Task: estimate the HSE06 result for H_i in the interface region of Al2O3 on In-terminated InP(001) (6.1 Å into the InP from interface 2, the lower cation-terminated (001) face of InP against Al2O3, bonded to 1 P at charge +1, bonded to 1 In at charge -1) (remark: one site in one model; a metastable level; its depth differs with its charge; this method missed its lab check; includes rebonding).
Answer: Franck–Condon (vertical) charge transition level, 0 → -1, above the InP valence band edge 1.73 eV, reorganization energy in the final charge state, q = 0 → -1 0.65 eV, Franck–Condon (vertical) charge transition level, -1 → 0, above the InP valence band edge 0.02 eV, reorganization energy in the final charge state, q = -1 → 0 1.05 eV and mass-weighted displacement ΔQ between charge states 0 and -1 7.9 amu^½ Å